Q: What does HSE06 on r2SCAN geometries give for a Ga atom (bonded to 4 O; 3.79 Å from the defect) at interstitial H (charge -1; as a hydroxyl; nearest metals Zn at 2.4 Å, Zn at 2.4 Å, Zn at 2.5 Å, Zn at 2.5 Å and Ga at 2.6 Å) in InGaZnO₄ (amorphous, low density, 4.75 g/cm³) (remark: such values missed their lab check; a learned potential made the glass; it may ionize in a larger cell; metals trap two of the electrons, and in HSE06 such forms are almost never as stable as charge +1; the sign means little, as η is near 1)?
A: The ⁷¹Ga quadrupolar coupling constant C_Q is -14.4 MHz.